Calculated properties

Q: What does transition-state theory on rev-vdW-DF2//r2SCAN+rVV10 give for the reaction O-H* + Ru(EtCp)(dmpd) → O-Ru(EtCp)* + Hdmpd (Ru(EtCp)(dmpd) = (2,4-dimethylpentadienyl)(ethylcyclopentadienyl)ruthenium) at a full inhibitor layer of bis(dimethylamino)dimethylsilane (bound by SiMe2(NMe2)2 + H* → SiC4H12N* + C2H7N; 0.7 per nm²) on methylated amorphous SiO₂ with 2.8 × 10¹⁴ Si-CH₃/cm² and 1.4 × 10¹⁴ OH/cm² (SiOCH model) (at a gas pressure of 10 Pa, in a 1.45 nm² simulation cell) (remark: not checked against measurements; one patch of a glass that a learned potential made; the slab may have a lower form; with estimated vibrations)?
A: The Arrhenius activation energy of desorption of the gaseous product (250 °C) is 1.53 eV and the log10 of the rate constant of desorption of the gaseous product in s⁻¹ (250 °C) is 5.0.